Simulation summary

Q: What does r2SCAN give for IrNiMg2Ge2 (space group No. 72)?
A: The mean atomic volume is 16.4 Å³ per atom.

Task: estimate the r2SCAN+rVV10 result for PaCuBa2S5 (space group No. 36).
Answer: mean atomic volume 25.5 Å³ per atom

Task: estimate the r2SCAN+U result for FeBaPoO6 (space group No. 5).
Answer: 5p orbital population per Ba atom (occupied states) 5.9, barium 5p band centre (filled states only, valence band top at zero) -10.44 eV, 3d orbital population per Fe atom (occupied states) 5.6, iron 3d band centre (filled states only, valence band top at zero) -5.65 eV, 6p orbital population per Po atom (occupied states) 1.3 and polonium 6p band centre (filled states only, valence band top at zero) -4.83 eV

Task: estimate the r2SCAN+rVV10 result for NbHf3S8 (space group No. 166).
Answer: Hf 5d projected DOS at the Fermi level (states/eV per Hf atom) 0.12, Nb 4d projected DOS at the Fermi level (states/eV per Nb atom) 1.12 and S 3p projected DOS at the Fermi level (states/eV per S atom) 0.072

Task: estimate the r2SCAN result for Bi2Ba3O6 (space group No. 139).
Answer: electron effective mass m_n* (density of states) 2.6 m_e, N_c at 300 K 1e+20 cm^-3, energy of the next conduction band above the lowest one 1.05 eV, effective mass of holes 0.25 m_e, valence-band density-of-states effective mass 0.77 m_e and VB effective density of states at 300 K 1.7e+19 cm^-3

Task: estimate the r2SCAN result for MgAg2Au (space group F-43m).
Answer: absorption cross section per unit volume of a small sphere in water from 400 to 700 nm 24 μm²/μm³ and absorption cross section per unit volume of a small sphere in water from 700 to 1350 nm 0.76 μm²/μm³

Q: What does r2SCAN+U give for PuTh2O6 (space group No. 164)?
A: The total magnetic moment per atom is 0.44 μB per atom.

Task: estimate the r2SCAN result for AgZr4Hf (space group No. 123).
Answer: CIELAB lightness L* 81, CIELAB red-green coordinate a* 1, CIELAB b* (+ yellow, − blue) 5 and C* (CIELAB color) 5

Task: estimate the r2SCAN result for InRhBa (space group No. 14).
Answer: 5p orbital population per Ba atom (occupied states) 5.9, occupied Ba 5p band centre relative to E_F -13.73 eV, 4d orbital population per Rh atom (occupied states) 8.7, occupied Rh 4d band centre relative to E_F -1.86 eV, 5s orbital population per In atom (occupied states) 1.5 and occupied In 5s band centre relative to E_F -5.51 eV

Q: What does r2SCAN+rVV10 give for InBiS (space group No. 12)?
A: The valence-band density-of-states effective mass is 1.7 m_e, the VB effective density of states at 300 K is 5.3e+19 cm^-3 and the ΔE(VB1–VB2) is 0.15 eV.

Q: What does r2SCAN shifted to the HSE06 gap give for SnSr2O2Se2 (space group No. 12)?
A: The zero-frequency electronic refractive index is 2.29, the electronic contribution to the dielectric constant is 5.24, the refractive index at a wavelength of 589 nm is 2.42, the long-wavelength birefringence is 0.252, the refractive-index anisotropy at 589 nm is 0.334 and the Abbe's number is 12.

Q: What does r2SCAN give for ordered Hf0.5Zr0.5Ga (space group No. 119)?
A: The mean atomic volume is 18.8 Å³ per atom.

Task: estimate the r2SCAN result for Ru2Ca3Ge4 (space group No. 12).
Answer: R at λ = 450 nm 47 %, R at λ = 550 nm 43 %, R at λ = 633 nm 45 % and R at λ = 650 nm 46 %

Task: estimate the r2SCAN result for TiRhPdGe (space group I-4m2).
Answer: enthalpy of formation -0.68 eV per atom

Q: What does r2SCAN give for Ga2Mn2Sc2C (space group No. 12)?
A: The elastic constant C44 is 98.8 GPa, the elastic constant C55 is 73.7 GPa, the elastic constant C66 is 70.8 GPa, the elastic constant C15 is 10.3 GPa, the elastic constant C25 is -4.0 GPa and the elastic constant C35 is 8.5 GPa.

Q: What does r2SCAN give for InNi2Sc8 (space group No. 12)?
A: The 5p orbital population per In atom (occupied states) is 3.1 and the occupied In 5p band centre relative to E_F is -1.88 eV.

Q: What does r2SCAN give for Sc3CS2 (space group No. 71)?
A: The bulk modulus B_0 is 118 GPa.

Q: What does r2SCAN give for Pd8Ga2Se (space group C2/m)?
A: The CIELAB lightness L* is 77, the CIELAB red-green coordinate a* is 0.00, the CIELAB b* (+ yellow, − blue) is 3 and the C* (CIELAB color) is 3.

Q: What does r2SCAN give for TaLaN3 (space group No. 14)?
A: The 2p orbital population per N atom (occupied states) is 3.9 and the nitrogen 2p band centre (filled states only, valence band top at zero) is -3.42 eV.

Task: estimate the r2SCAN result for Zr2NpNa3N6 (space group No. 12).
Answer: enthalpy of formation -1.19 eV per atom

Q: What does r2SCAN+rVV10 give for MgSrN (space group No. 63)?
A: The enthalpy of formation is -0.75 eV per atom.

Task: estimate the r2SCAN result for PtRh2Y4 (space group No. 166).
Answer: D(E_F) with spin-orbit interaction 0.48 per eV per atom and atomization energy per atom with SOC 5.45 eV per atom

Task: estimate the r2SCAN + spin-orbit coupling result for BaBi2Ga2O7 (space group C2).
Answer: spin splitting of the valence band 25 meV, valence-band spin-splitting coefficient α 0.13 eV Å and spin splitting Δ_CB 10 meV

Q: What does r2SCAN give for Cu4Mg3Ca2 (space group No. 12)?
A: The Re(ε) at 633 nm is -17 and the imaginary part of the dielectric constant at a wavelength of 633 nm is 10.

Task: estimate the r2SCAN result for Al3IrNb2 (space group No. 194).
Answer: nearest-neighbour Ir–Al distance 2.51 angstrom and nearest-neighbour spacing d(Nb–Nb) 2.83 angstrom

Q: What does r2SCAN give for BaHfP2O8 (space group No. 147)?
A: The m_e* is 1.90 m_e.

Q: What does r2SCAN give for GaNi3Ti4 (space group No. 166)?
A: The bulk modulus B_0 is 154 GPa.

Task: estimate the r2SCAN+rVV10 result for Cu2Ca3Ge2P4 (space group No. 164).
Answer: bulk modulus B_0 57 GPa

Q: What does r2SCAN give for Ag3CaBa (space group No. 63)?
A: The average Bader volume of Ba is 28.2 Å³, the average Bader volume of Ca is 16.9 Å³ and the average Bader volume of Ag is 32.6 Å³.

Task: estimate the r2SCAN result for InPt2SrGe (space group No. 129).
Answer: volumetric mass density 10.4 g cm⁻³

Q: What does r2SCAN give for Ga2AuNb3 (space group No. 65)?
A: The D(E_F) with spin-orbit interaction is 0.39 per eV per atom.

Q: What does r2SCAN+U give for IrFeLaO6 (space group No. 149)?
A: The average Bader volume of La is 19.2 Å³, the average Bader volume of Fe is 7.5 Å³, the average Bader volume of Ir is 10.6 Å³ and the average Bader volume of O is 13.8 Å³.